{"formula": "CsRbTlBi (010)", "sg": "Imm2", "case": "9.4 Å slab", "xc": "HISS", "computed bandgap energy [eV]": 0.26}
{"formula": "ordered GaSb0.5As0.5", "sg": "Cmmm", "xc": "HSE06 hybrid DFT", "computed bandgap energy [eV]": 0.72, "expt.": "GaSb0.5As0.5 (alloy, F-43m): band gap 0.81 eV"}
{"formula": "Ba2Pb (001)", "sg": "Pnma", "case": "21.2 Å slab", "xc": "r²SCAN+rVV10", "computed bandgap energy [eV]": 0.00}
{"formula": "Pd2AgCu3", "case": "thin film exposing the (101) face, around 8 Å thick, {310} surface in the parent cubic setting, substitutional Ni on the outermost Cu sites", "xc": "HSE06 hybrid DFT", "computed bandgap energy [eV]": 0.00}